Computed values

At the DFT-PBEsol level, BaLi2GeS4 (I-42m) shows a lowest zone-center optical phonon frequency (negative if imaginary) of 87.71 1/cm, an average high-frequency dielectric constant of 5.091, an orientationally averaged refractive index in the long-wavelength limit of 2.256 and a signed birefringence (n$_{ε}$ − n$_{ω}$) of 0.006.